DFT results

We ran r²SCAN on a Nb₂V₅BeSiB₄(112) slab [P4/mcc, no. 124] and found that its surface formation energy is 3.15 J m-2.

When a T′-lanthanum cuprate(103) slab is calculated with r²SCAN, the surface formation energy is 0.89 J m-2.

When the (310) surface of germanium nitride (Ge₃N₄) [I4̄3d, no. 220] is calculated with r²SCAN, the surface formation energy is 2.31 J m-2.

We ran r2SCAN+rVV10 on the (001) surface of Ga2SbAs [I-42d] and found that its surface formation energy is 0.96 J m-2.

When a V₂MnCo₃(101̄2) slab [P3̄m1, no. 164] is calculated with r2SCAN+rVV10, the surface formation energy is 2.87 J m-2.

When a Fe₉Rh₄Pd₃(211) slab [Pm3̄m, no. 221] is calculated with r²SCAN, the surface formation energy is 2.06 J m-2.

We ran r²SCAN on a La₅Ni₂(111̄) slab [C2/c, no. 15] (no spin) and found that its surface formation energy is 0.83 J m-2.

We ran r2SCAN+rVV10 on the (101) surface of Sr2HfS4 [Pbam] and found that its surface formation energy is 0.74 J m-2.

We ran r²SCAN on a TcMn₂Os(310) slab [P4/mmm, no. 123] and found that its surface formation energy is 2.84 J m-2.

We ran r²SCAN on the (0001) surface of PrGaAl [P-6m2] and found that its surface formation energy is 1.42 J m-2.

We ran r²SCAN on the (100) surface of NiPd2Zn [P4/mmm] and found that its surface formation energy is 1.57 J m-2.

We ran r²SCAN on a Fe₂ZnGa(221) slab [P4/mmm, no. 123] and found that its surface formation energy is 1.72 J m-2.